Calculated properties

DFT (r2SCAN) gives ScGaTi2NbSbO12 [Cmm2] (no spin) a volume of 11.0 Å³ per atom.
DFT (r2SCAN) predicts that the (101) surface of Pt2OS [P-4m2] has a surface energy of 1.17 J/m².